{"compound": "UPtSb", "space_group": "P6₃/mmc", "method": "r2SCAN meta-GGA", "spin polarisation near the Fermi level [%]": 26.01, "largest spin moment on one atom [μB]": 2.438}
{"compound": "PbRuO₃", "space_group": "Pnma", "system": "under 8 GPa pressure", "method": "DFT (PBEsol)", "remark": "doubtful: the cell's symmetry or starting geometry may have kept it from a lower structure", "spin polarisation near the Fermi level [%]": -7.16, "largest spin moment on one atom [μB]": 0.332}
{"compound": "Co2MnGa", "space_group": "P4/mmm", "system": "started as P4/mmm (form 1)", "method": "r2SCAN meta-GGA", "remark": "doubtful", "spin polarisation near the Fermi level [%]": 1.57}
{"compound": "Cr₂Co₃", "space_group": "I4/mmm", "system": "under 20 GPa pressure", "method": "MS-PBEl", "remark": "doubtful", "spin polarisation near the Fermi level [%]": -17.36}
{"compound": "Rh4Fe", "space_group": "R-3m", "system": "at 4 GPa", "method": "TASK", "remark": "doubtful: the run may have ended in a false, metastable or unconverged electronic or spin state", "spin polarisation near the Fermi level [%]": -12.57, "largest spin moment on one atom [μB]": 3.213}
{"compound": "VNi₇", "space_group": "P-6m2", "system": "cell parameters taken from HfNi₇", "method": "HSE06 hybrid DFT", "remark": "doubtful", "spin polarisation near the Fermi level [%]": 6.02}
{"compound": "Y₃CoZn₂", "space_group": "P4/mmm", "method": "r2SCAN+rVV10", "spin polarisation near the Fermi level [%]": -6.49, "largest spin moment on one atom [μB]": 1.539}
{"compound": "PbRhF6", "space_group": "R-3m", "method": "AM05", "remark": "doubtful: the smearing may have much effect on the result", "spin polarisation near the Fermi level [%]": -78.80, "largest spin moment on one atom [μB]": 0.537}
{"compound": "LaCuSb₂O₇Cl", "space_group": "P4/mmm", "method": "DFT (PBEsol)", "spin polarisation near the Fermi level [%]": -21.90, "largest spin moment on one atom [μB]": 0.575}
{"compound": "Y₂Co₆Al₃B", "space_group": "P-6m2", "system": "-2% [0001] uniaxial strain", "method": "r2SCAN meta-GGA", "remark": "doubtful", "spin polarisation near the Fermi level [%]": -42.80, "energy relative to the unstrained cell [meV/atom]": 3.271, "uniaxial stress, positive in tension [GPa]": -3.661}
{"compound": "Sr₂HfMoO₆", "space_group": "Fm-3m", "system": "cell parameters taken from Ba₂HfMoO₆", "method": "rMS-RPBEl", "spin polarisation near the Fermi level [%]": 99.98, "largest spin moment on one atom [μB]": 1.624}
{"compound": "Ce₂Se₂BrCl", "space_group": "P-4m2", "system": "+2% uniaxial deformation along [001], cell otherwise fixed", "method": "OFR2", "spin polarisation near the Fermi level [%]": 99.90, "largest spin moment on one atom [μB]": 0.938, "energy relative to the unstrained cell [meV/atom]": 3.302, "uniaxial stress, positive in tension [GPa]": 2.577}
{"compound": "Cr₂MoZn₁₂", "space_group": "I4/m", "system": "cell parameters taken from Cr₂MoAu₁₂", "method": "DFT (PBEsol)", "spin polarisation near the Fermi level [%]": -11.37, "largest spin moment on one atom [μB]": 3.519}
{"compound": "HfCoPdIn", "space_group": "F-43m", "method": "DFT (PBEsol)", "remark": "doubtful", "spin polarisation near the Fermi level [%]": -12.80, "largest spin moment on one atom [μB]": 0.625}
{"compound": "Mn₃Fe₃Ga₂", "space_group": "Pmmm", "method": "r2SCAN meta-GGA", "spin polarisation near the Fermi level [%]": -0.61, "largest spin moment on one atom [μB]": 3.013}
{"compound": "Y₂Ni₃MnGe₄", "space_group": "P-4m2", "system": "-0.8% (001) biaxial strain", "method": "r2SCAN meta-GGA", "remark": "doubtful", "spin polarisation near the Fermi level [%]": 4.92, "energy relative to the unstrained cell [meV/atom]": 1.228}
{"compound": "Mo₃Fe", "space_group": "Pm-3n", "method": "HSE06 hybrid DFT", "remark": "doubtful", "spin polarisation near the Fermi level [%]": 3.37}
{"compound": "BaMoF₆", "space_group": "R-3", "system": "strained +3.38% in shear between [11-20] and [0001]", "method": "r2SCAN meta-GGA", "spin polarisation near the Fermi level [%]": 100, "largest spin moment on one atom [μB]": 1.742}
{"compound": "CoPtZnO₄", "space_group": "Imma", "method": "DFT (PBEsol)", "remark": "doubtful", "spin polarisation near the Fermi level [%]": -54.11}
{"compound": "NbCo₄Mo₅", "space_group": "P4/mmm", "method": "GAM", "spin polarisation near the Fermi level [%]": -18.88, "largest spin moment on one atom [μB]": 1.755}
{"compound": "Ta₂Mn₄GeSi", "space_group": "P4/mmm", "method": "DFT (PBEsol)", "remark": "doubtful", "spin polarisation near the Fermi level [%]": -22.84}
{"compound": "Rh₄Co₄Hg₄Al₃Ga", "space_group": "P-43m", "method": "DFT (PBEsol)", "spin polarisation near the Fermi level [%]": -17.83, "largest spin moment on one atom [μB]": 0.236}
{"compound": "VTiMoS₆", "space_group": "P3m1", "system": "cell parameters taken from WTiMoS₆", "method": "HSE06+D3(BJ)", "spin polarisation near the Fermi level [%]": 11.12, "largest spin moment on one atom [μB]": 1.052}
{"compound": "Hf₄Fe₃Ir", "space_group": "P4/mmm", "method": "DFT-LDA", "remark": "doubtful", "spin polarisation near the Fermi level [%]": 33.67}
{"compound": "Sn₂VSSe₅", "space_group": "P3m1", "method": "r2SCAN+D3(BJ)", "spin polarisation near the Fermi level [%]": 83.21, "largest spin moment on one atom [μB]": 1.579}
{"compound": "Y₂TiAu₆", "space_group": "P6/mmm", "method": "HISS", "spin polarisation near the Fermi level [%]": -9.03, "largest spin moment on one atom [μB]": 1.466}
{"compound": "Ru₄FeGa₅", "space_group": "P4/mmm", "method": "r2SCAN meta-GGA", "remark": "doubtful", "spin polarisation near the Fermi level [%]": -21.88}
{"compound": "Al₂VCr₂N₅", "space_group": "R3m", "method": "DFT (PBEsol)", "remark": "doubtful", "spin polarisation near the Fermi level [%]": -8.35, "largest spin moment on one atom [μB]": 2.679}
{"compound": "Cs₃RbIr₂Cl₂Br₁₀", "space_group": "Pmm2", "system": "under 4 GPa pressure", "method": "BEEF-vdW", "remark": "doubtful: the smearing may have much effect on the result", "spin polarisation near the Fermi level [%]": -31.12, "largest spin moment on one atom [μB]": 0.545}
{"compound": "Mn₅Fe₂Co₃", "space_group": "P4/mmm", "system": "+2% (100) biaxial strain", "method": "DFT-LDA", "spin polarisation near the Fermi level [%]": 76.07, "largest spin moment on one atom [μB]": 2.886}
{"compound": "CoNi₅Cu₄", "space_group": "P4/mmm", "system": "-2.4% [100] uniaxial strain", "method": "DFT (PBEsol)", "remark": "doubtful", "spin polarisation near the Fermi level [%]": -32.72}
{"compound": "FeI₃", "space_group": "P6₃/mcm", "system": "cell parameters taken from RuI₃", "method": "r2SCAN+rVV10", "spin polarisation near the Fermi level [%]": -0.42, "largest spin moment on one atom [μB]": 3.684}